Simulation summary

Formula	Symmetry	Case	Functional	Remark	Ag 3d core-level binding energy shift relative to substitutional Ag on the Zn site in charge state -1 [eV]
wurtzite ZnO	P63mc, #186	pair made of In replacing Zn and Ag replacing Zn, charge 0, atom: Ag with 4 O at 2.25 to 2.37 Å, part of the defect	PBEsol ΔSCF on r2SCAN geometries	such values missed their lab check, which had only other elements	0.47